Calculated properties

With r2SCAN+D3(BJ), we obtain for monoclinic C28H18N2O2 [P21/c] a longest center-to-vertex distance in the H coordination polyhedron of 1.083 Å. With HSE06+D3, we obtain for monoclinic C6H18Cl4P2Si [P21/c] (under 0.5 GPa) a longest center-to-vertex distance in the H coordination polyhedron of 1.091 Å and a (V − V0)/V0 of -3.687 %. Calculations on orthorhombic C6H6 [Pbca] with r2SCAN+D3(BJ) yield a longest center-to-vertex distance in the H coordination polyhedron of 1.084 Å. Calculations on monoclinic C4H4As8 [P21/c] (under 16 GPa) with r2SCAN yield a longest center-to-vertex distance in the H coordination polyhedron of 1.082 Å and a (V − V0)/V0 of -33.20 %.